crystal, space group, system, theory, remark, result
In₃GaTeSe₃, No. 156, "point defect Al_Ga, 1 in 4", LDA, doubtful: it includes the strain energy of another functional's geometry, substitutional energy -0.36 eV
GeSiN₂O, No. 8, -, HSE06@PBE, -, calculated maximum bandgap in the neighbourhood of the Fermi energy 5.137 eV; calculated energy gap between occupied and unoccupied states 5.137 eV